Computed values

r²SCAN gives CuAu-type In$_{0.5}$Ga$_{0.5}$As a calculated smallest valence-to-conduction band gap at the same k-point of 0.317 eV. Experiment gives In0.5Ga0.5As (alloy, F-43m) a band gap of 0.72 eV (polycrystal, 300 K, direct, n = 5e16 to 2.5e18 cm-3, photoconductivity).
PBE gives K5AuPSb (P63mc) (on the lattice of K5AuPAs) a calculated smallest valence-to-conduction band gap at the same k-point of 1.140 eV.
AM05 predicts that the lanthanum yttrium aluminum oxide LaYAl$_{2}$O$_{6}$ (R32, rhombohedral) (+1% uniaxial strain along [0001], other dimensions held) has a calculated smallest valence-to-conduction band gap at the same k-point of 4.578 eV.
BLYP gives Na3ScCl6 (P21/c) a calculated smallest valence-to-conduction band gap at the same k-point of 3.956 eV.
GW (G0W0@PBE) gives ordered ScGa$_{0.5}$Al$_{0.5}$O$_{3}$ (Cm, monoclinic) (at 7.5 GPa) a calculated smallest valence-to-conduction band gap at the same k-point of 5.915 eV.
PBE0 predicts that ordered Hg$_{0.5}$Cd$_{0.5}$Se (P3m1, trigonal) (+4.5% shear strain between [1-100] and [0001]) has a calculated smallest valence-to-conduction band gap at the same k-point of 1.020 eV.
HSE06 predicts that ordered Hf$_{0.25}$Zr$_{0.25}$Ti$_{0.5}$O$_{2}$ (Cmm2, orthorhombic) has a calculated smallest valence-to-conduction band gap at the same k-point of 3.906 eV.
PBEsol0 gives GaAlAs2 (P3m1) a calculated smallest valence-to-conduction band gap at the same k-point of 1.998 eV.